Simulation summary

Formula, System, Theory, Remark, Ground-state partial charge on In from Bader analysis [e], "net Bader charge of the core-ionized indium atom, core-hole charge included [e]"
"InGaZnO₄ (amorphous, bare surface)", "surface In atom (bonded to 4 O, and to O of the adsorbate; 1.1 Å below the adsorbate-free surface's top heavy atom) beside reacted acetic acid (split into C2H3O2 (on In and Zn) and H (on O)), coverage 0.86 × 10¹⁴ cm⁻²", r2SCAN on r2SCAN+rVV10 geometries, "one small patch, and a learned potential made the glass; other products may be lower", 1.92, 2.37